Simulation summary

Compound & Symmetry & Functional & Result \\
\hline
Ca2 Ce1 Cl8 Rb1 & P2/m, monoclinic & r2SCAN+U & calculated least direct gap 2.14 eV \\
Y2Pd8As & P4/mmm & DFT (r2SCAN) & states at the Fermi level 0.21 per eV per atom \\
H1 K2 P1 Zn1 & P2$_{1}$/m, monoclinic & DFT (r2SCAN) & electron density of states mass 0.88 m_e; effective density of conduction states at 300 K 2.1e+19 per cm³; distance to the next conduction band 0.00 eV; hole mass 1.7 m_e; hole density of states mass 7.0 m_e; effective density of valence states at 300 K 4.6e+20 per cm³ \\
Ni2 Y1 Zn2 & I4/mmm, tetragonal & DFT (r2SCAN) & plasma frequency 4.36 eV; rms Fermi velocity 4.77 ×10⁵ m/s; resistivity times mean free path 12.9 ×10⁻¹⁶ Ω m²; lowest plasma frequency 2.82 eV; highest plasma frequency 4.96 eV; resistivity times mean free path along best axis 9.95 ×10⁻¹⁶ Ω m² \\